First-principles data

Formula & Space group & System & Theory & Result \\
\hline
Co$_{2}$AgCu$_{2}$ & C2/m, #12 & +2% [001] uniaxial strain & WC & total magnetic moment per atom 0.65 Bohr magnetons per atom \\
Hg4SSeTe2 & P3m1 & - & PET-OMAD-S (machine-learned potential) & c$_{44}$ 10.16 GPa; isotropic Poisson ratio (VRH) 0.378; longitudinal sound velocity v$_{l}$ (polycrystalline) 2.780 km/s; S-wave velocity of the polycrystalline material 1.232 km/s; Debye temperature from elastic constants 132.2 K \\